Calculated properties

HSE06 run on α-Al2O3 (R-3c), Mn on Al's site, charge 0, spin 2, about C1 symmetry, nucleus: Al with 6 O at 1.85 to 1.97 Å, 2.81 Å from the atom with the most spin (remark: the isotropic part lacks core polarization) finished: ²⁷Al isotropic hyperfine coupling constant = 2.52 MHz, b(²⁷Al) = (A∥ − A_iso)/2 = 0.92 MHz
RPBE on r2SCAN+rVV10 geometries run on (001)-oriented polar orthorhombic Hf0.5Zr0.5O2 (space group Pca2_1) between short-circuited (110)-oriented tungsten electrodes, 8 cation planes thick, ordered alloy, bcc W strained to fit the film, abrupt single-domain model, polarization counted from cubic fluorite, with V in place of all the outermost cations and 1/2 O added for each outermost cation at its top interface, at the top electrode (remark: the same calculation in r2SCAN+rVV10 missed its lab check; sensitive to spin; includes any change in the interface's bonding) finished: ferroelectric modulation of the electron barrier height (polarisation away from minus towards the electrode) = -0.46 eV
PBEsol on r2SCAN geometries run on Co atom inserted into amorphous ZrSiO4, εF = Eg/2, referenced to the VBM (remark: not checked against measurements; a learned potential made the glass) finished: stable charge state q = 2 e
transition-state theory on RPBE//r2SCAN+rVV10 run on alpha-cristobalite SiO2 (101) surface, single silanol coverage 4.9 /nm², reaction O-Ni(C5H5)* + N2H4 → O-Ni(NHNH2)* + CpH (co-reactant's ligand exchange; following O-H* + NiCp2 → O-Ni(C5H5)* + CpH; the grafted Ni is bonded to one O of the surface), 1.63 nm² surface cell (remark: r2SCAN+rVV10 missed its lab check on barriers) finished: log10 of the rate in s⁻¹ per unoccupied site for gas-phase reactant at 1 Torr crossing the barrier at 200 °C = -13.9, log10 of the rate in s⁻¹ per unoccupied site for gas-phase reactant at 1 Torr crossing the barrier at 300 °C = -11.4, log10 of the rate in s⁻¹ per unoccupied site for gas-phase reactant at 1 Torr crossing the barrier at 400 °C = -9.6, log10 of the rate constant in s⁻¹ from the adsorbed state at 100 °C = -9.4, log10 of the rate constant in s⁻¹ from the adsorbed state at 200 °C = -4.8, log10 of the rate constant in s⁻¹ from the adsorbed state at 300 °C = -1.8
HSE06 run on monoclinic ZrO2 (No. 14), iridium atom occupying a zirconium lattice site, total magnetization (μB): 2 for q = +1, 1 for q = 0 (remark: the spin is unsure; the host also self-traps holes; from an extrapolated curve; such barriers missed their lab check, and real ones can be far lower) finished: classical thermal barrier for hole capture from the 1D configuration-coordinate model, starting charge state 0 = 0.28 eV
r2SCAN run on silicon vacancy close to the Si(001)/HfSiO4 interface, in Si, d = 1.8 Å from interface 1 (top Si(001) face/HfSiO4), site CN = 4 (Si) (remark: one site in one model; the defect moves or rebonds away from this site; includes a wider rearrangement of the stack; the same calculation in HSE06 missed its lab check) finished: Fermi energy relative to the Si VBM at which charge states +1 and 0 are equally stable = 0.44 eV
r2SCAN+rVV10 run on 6-cation-layer CeO2(100) slab (fluorite, Fm-3m) in vacuum, Cl substituted for O at 2 Cl per O, 1 O replaced per 29 Å² on each face (remark: the same calculation in HSE06 missed its lab check; the k-mesh can miss a band edge) finished: ionisation energy from the bulk band edge (mean of both faces) = 9.03 eV
r2SCAN + harmonic transition-state theory run on NiSi (No. 62), oxygen interstitial migration, in the direction of most rapid transport, [010] (remark: not checked against measurements) finished: base-10 logarithm of the diffusivity D (m²/s) at 100 °C = -13.5, base-10 logarithm of the diffusivity D (m²/s) at 400 °C = -10.5, base-10 logarithm of the diffusivity D (m²/s) at 800 °C = -9.2, apparent activation energy of the diffusion coefficient at 400 °C = 0.49 eV, common logarithm of the diffusion frequency factor D₀ in m²/s at 400 °C = -6.8
r2SCAN+rVV10 run on ferroelectric Pca2_1 Hf0.5Zr0.5O2(001) film sandwiched between Ta-terminated TaN(111) electrodes under short-circuit conditions, 8 cation planes thick, ordered alloy, rock-salt TaN strained to fit the film, abrupt single-domain model, polarization counted from cubic fluorite, with 1/2 O added and 1/2 H added for each outermost cation at its top interface, polarized toward the top interface (remark: not checked against measurements) finished: bulk ⟨Δz⟩ (mean out-of-plane polar cation–anion offset) = 0.29 angstrom
r2SCAN with HSE06 band edges run on luzonite Ga3AlAs4 (P-43m), Bi on Al's site, an ordered alloy (remark: such peaks were too low in GaN) finished: emission maximum assuming radiative hole capture by a center of charge 0 = 0.81 eV
HSE06 ΔSCF on r2SCAN geometries run on amorphous In-Zn oxide (In:Zn = 1:3), Zn atom (neighbours O at 1.97, 2.00 and 2.06 Å; H at 1.63 Å; nearest metal Zn at 2.89 Å; 1.63 Å from the defect) at an O vacancy with one H 3.4 Å away (charge -1; as H on metal; the missing O was bonded to 4 Zn; the metals nearest to the vacant site are In at 1.8 Å, Zn at 1.9 Å, Zn at 1.9 Å, Zn at 2.7 Å and Zn at 3.1 Å) (remark: not checked against measurements; a learned potential made the glass; it may ionize in a larger cell; metals trap two of the electrons, and in HSE06 such forms are almost never as stable as charge +1; without the cell's charged background, about 0.2 eV higher per unit of positive charge) finished: XPS chemical shift ΔEb of the Zn 2p level relative to its mean in the defect-free film = 0.26 eV
ωB97M-V//ωB97X-D3(BJ) run on gas-phase fragmentation [GeCl2(CO)]⁻ (weakly associated fragments) → [GeCl2]⁻ + CO (remark: not checked against measurements) finished: dissociation energy D_0 = 0.11 eV
r2SCAN+rVV10//rev-vdW-DF2 run on bond scission in SiCl4* yielding SiCl3* + Cl* on Si-terminated CoSi2(111) after adsorption of an additional 16.1 Si atoms nm⁻², surface cell area 1.12 nm² (remark: the same calculation in rev-vdW-DF2 missed its lab check on clean surfaces' barriers; it binds differently on the clean surface) finished: ΔΔE_TS (covered − clean, each vs. gas phase) = -0.12 eV
RPBE//rev-vdW-DF2 run on cyclo[C(CHCHO)CHCHCHCH] surface species on rhodium (100) (remark: the same calculation in rev-vdW-DF2 missed its lab check) finished: adsorption energy E_ads (negative = bound) = -2.64 eV, formation energy relative to H2O(g), CH4(g) and H2(g) = 8.28 eV
r2SCAN run on amorphous In-Ga-Zn oxide (In:Ga:Zn = 1:3:2), In atom (with a share of the trapped electrons; neighbours O at 2.08, 2.16, 2.24 and 2.33 Å; nearest metal In at 2.91 Å; 1.9 Å from the defect) at an O vacancy with one H 2.5 Å away (charge -1; as H on metal; the missing O was bonded to 2 In, 1 Ga and 1 Zn; the metals nearest to the vacant site are In at 1.8 Å, In at 1.9 Å, Ga at 2.3 Å, Zn at 2.5 Å and Zn at 3.7 Å) (remark: such values missed their lab check, which had only other elements; a learned potential made the glass; metals trap two of the electrons, and in HSE06 such forms are almost never as stable as charge +1) finished: nuclear quadrupole interaction constant C_Q(¹¹⁵In) = -225 MHz, electric-field-gradient (EFG) asymmetry η = 0.71
rev-vdW-DF2 run on amorphous HfO2 surface with 6.7 OH groups per nm², band of the bend of OH bonded to two Hf (the 3rd highest in wavenumber of 3 such; one mode per cell) at the reacting site before the step O-H* + SiMe3(NMe2) → O-SiMe3* + HNMe2, cell area 1.2 nm² (remark: not checked against measurements; one small patch, and a learned potential made the glass) finished: infrared intensity per cell for polarization perpendicular to the surface = 22 km/mol
r2SCAN run on zinc-blende BN, magnesium atom occupying a boron lattice site, total magnetization (μB): 1 for q = 0, 0 for q = -1 (remark: depends on the cell's size; such barriers missed their lab check, and real ones can be far lower) finished: Marcus-theory energy barrier to hole capture, initial charge -1 = 0.02 eV
r2SCAN with semicore states run on amorphous In-Zn mixed oxide with a molar In-to-Zn ratio of 5:1, In atom (bonded to 6 O at 2.12 to 2.34 Å) (the 3rd highest in coupling of 3 such), quenched sample no. 4, free of defects (remark: such values missed their lab check, which had only other elements; a learned potential made the glass; the sign means little, as η is near 1) finished: nuclear quadrupole interaction constant C_Q(¹¹⁵In) = -193 MHz
r2SCAN run on amorphous 10:1:1 indium-gallium-zinc oxide, O atom (bonded to 2 Ga and 1 Zn; 2.69 Å from the defect) at interstitial H (charge +1; as a hydroxyl; nearest metals Zn at 2.5 Å, In at 2.7 Å, In at 2.8 Å, In at 2.8 Å and In at 3.4 Å) (remark: not checked against measurements; a learned potential made the glass; without the cell's charged background, about 0.2 eV higher per unit of positive charge; with the core hole its sign may differ) finished: O 1s XPS binding energy shift (initial-state approximation) referenced to the mean of all O sites in the defect-free film = 0.20 eV, initial-state ΔBE(O 1s) vs. the same atom without the defect = -0.09 eV
ωB97M-V/C-PCM//B3LYP-D4 with no outer waters run on the aqueous equilibrium [Pd(C2H7NO)(H2O)2]²⁺ + C2H7NO ⇌ [Pd(C2H7NO)2]²⁺ + 2 H2O, ligand, in any protonation state: ethanolamine (remark: the same calculation in ωB97M-V/SMD missed its lab check) finished: log K for binding at 25 °C = 17.1
B3LYP-D4/C-PCM run on aqueous cleavage of the Zn-O bond of Zn(OH)(H2O)2-OZn(OH)(H2O)2 (a cluster model of an oxide of In, Ga, Zn or Sn, such as IGZO or ITO) by H2O2 (keeping its O-O bond), 3 additional explicit H₂O, etchant at 1 mol L⁻¹, path starting with binding of the new group at the metal center (remark: this method missed its lab check; the metal has fewer neighbors than in many solids, so may react far more easily than its film; the metal may hold too few waters; ωB97M-V's barriers on metals are below measured ones; forms with a further bridge, which can be much lower, were left out) finished: Gibbs energy change at 25 °C on going from the structure at the foot of the ωB97M-V barrier to the one at its top = 26.4 kJ mol⁻¹
ωB97M-V/SMD//B3LYP-D4 run on the third transition state in the aqueous oxidation of the Si-Ge bond of Si(OH)3-GeH3 (a cluster model of SiGe) by H2O2 with F⁻, 3 further explicit waters, etchant at 1 mol/L, its parts already together, multistep oxidation; at this point: Ge-O forms, O-O breaks and H transfer finished: IAO charge on the central Si atom = 1.99 e, q_IAO(leaving Ge) = -0.32 e
r2SCAN ΔSCF on HSE06 geometries run on SiO2/relaxed Si0.25Ge0.75(001), O atom (bonded to 2 Si at 1.62 to 1.68 Å with an angle of 161°; 3.4 Å from the defect's centre; 1.8 Å into the amorphous SiO2 from the interface) at a Ge dangling bond (backed by two Ge and one Si) (charge -1; 0.1 Å into the Si0.25Ge0.75 from the interface) in a stack (remark: atoms' shifts narrowly missed their lab check; one small model of the interface; the alloy is an ordered stand-in) finished: O 1s core-level shift relative to the same atom in the defect-free structure = -0.72 eV
ωB97M-V/SMD//B3LYP-D4 run on the aqueous cleavage of the Ga-N bond of Ga(OH)2(H2O)-NH2 (a cluster model of GaN) by H3PO4, 3 further explicit waters, etchant at 1 mol/L, a path on which the metal first binds the new group (remark: this method missed its lab check; includes the metal's uptake of water; the metal may hold too few waters) finished: Gibbs free energy of the reactant complex relative to the separated reactants at 25 °C = -4.1 kJ mol⁻¹, Gibbs free energy of the first transition state (Ga-O bond formation) relative to the separated reactants at 25 °C = 12.2 kJ mol⁻¹
HSE06 run on regular O atom (as a self-trapping site) near the interface of amorphous HfO2 on amorphous In3GaZn2O8, 4.3 Å from interface 2 in a-In3GaZn2O8, coordinated by 3 In (remark: one site in one model) finished: total spin moment in charge state 0 = 0.00 μB
HSE06 ΔSCF on r2SCAN geometries run on amorphous 1:3:6 indium-gallium-zinc oxide, O atom (of a hydroxyl; neighbours Zn at 2.01 Å (which has 5 O), Ga at 2.06 Å (6 O); H at 0.967 Å; 0.97 Å from the defect) at interstitial H (charge -1; as a hydroxyl; nearest metals Zn at 2.5 Å, Ga at 2.5 Å, Zn at 2.5 Å, Ga at 2.7 Å and Zn at 3.0 Å) (remark: a learned potential made the glass; metals trap two of the electrons, and in HSE06 such forms are almost never as stable as charge +1; includes a lasting rearrangement of the glass; without the cell's charged background, about 0.2 eV higher per unit of positive charge) finished: XPS chemical shift ΔEb of the O 1s level relative to its mean in the defect-free film = 0.60 eV
LAK on r2SCAN geometries run on amorphous In-Ga-Zn oxide (In:Ga:Zn = 3:2:1), In atom (bonded to 6 O; 3.11 Å from the defect) at an O vacancy (charge +2; the missing O was bonded to 2 In and 1 Ga; nearest metals Ga at 2.3 Å, In at 2.5 Å, In at 2.6 Å, Zn at 2.9 Å and In at 3.1 Å) (remark: such values missed their lab check, which had only other elements; a learned potential made the glass) finished: nuclear quadrupole interaction constant C_Q(¹¹⁵In) = -357 MHz
r2SCAN+rVV10 run on α-AlF3(01-12) with one extra AlF3 formula unit, reaction Al(CH3COO)3* → Al(CH3COO)3(g) at the added Al atom (originally bonded to 5 F), 1.92 nm² surface cell (remark: not checked against measurements; a state is an ion pair, not a neutral adsorbed molecule; a state may be metastable) finished: energy to desorb the etch product = 4.25 eV
r2SCAN+rVV10//rev-vdW-DF2 run on Al(CH3)2 on Al/Ni-terminated NiAl(110) with 1.2 iPr-dad nm⁻² preadsorbed, 1.64 nm² cell, iPr-dad: 1,4-diisopropyl-1,4-diazabutadiene (remark: the same calculation in rev-vdW-DF2 missed its lab check on clean surfaces; the clean surface's cell may differ in width) finished: adsorption energy relative to that on the clean surface (positive = destabilized) = -0.14 eV
ωB97X-D3(BJ) run on MoCl4···CH3SH precursor complex on the gas-phase protolysis pathway to Mo(CH3S)Cl3 + HCl, spin multiplicity 3 finished: Mo-Cl bond length (bond that breaks during the reaction) = 2.25 angstrom, Mo-Cl Mayer bond order (bond broken by the reaction) = 1.05, H-S bond length (bond that breaks during the reaction) = 1.34 angstrom, H-S Mayer bond order (bond broken by the reaction) = 0.94, Mo–S distance (bond formed in the reaction) = 2.57 angstrom, MBO of the Mo–S bond that forms in the reaction = 0.54
r2SCAN run on amorphous 5:1:6 indium-gallium-zinc oxide, In atom (neighbours O at 2.09, 2.19, 2.26 and 2.30 Å; nearest metal Zn at 2.90 Å; 1.79 Å from the defect) with the most spin in its sphere at an O vacancy with one H 2.4 Å away (charge 0; as H on metal; the missing O was bonded to 2 In and 2 Zn; the metals nearest to the vacant site are In at 1.8 Å, In at 2.0 Å, In at 2.5 Å, Zn at 2.5 Å and Zn at 2.8 Å) (remark: not checked against measurements; a learned potential made the glass; it may ionize in a larger cell; this method's Ga and In couplings were 30 to 70% too small in two measured radicals; the isotropic part lacks core polarization; this form is never the stable one in HSE06) finished: Fermi contact term for ¹¹⁵In = 2668 MHz, smallest-magnitude eigenvalue of the In-115 hyperfine matrix = 2603 MHz, A_mid(¹¹⁵In) (hyperfine principal value of intermediate magnitude) = 2610 MHz, ¹¹⁵In hyperfine interaction along the principal axis of strongest coupling = 2790 MHz
r2SCAN with half a core hole run on amorphous In-Ga-Zn oxide (In:Ga:Zn = 2:3:1), O atom (neighbours Ga at 1.89 Å (which has 4 O), Zn at 2.02 Å (4 O), Zn at 2.04 Å (4 O), In at 2.13 Å (5 O); 2.64 Å from the defect) at an O vacancy (charge +2; the missing O was bonded to 2 In and 2 Ga; nearest metals Ga at 2.2 Å, In at 2.4 Å, In at 2.5 Å, Ga at 3.0 Å and Ga at 3.3 Å) (remark: such values missed their lab check; a learned potential made the glass) finished: O K-edge absorption onset shift relative to the same atom without the defect = -0.82 eV, ΔE_centroid (O K-edge XAS, relative to the same atom without the defect) = -0.19 eV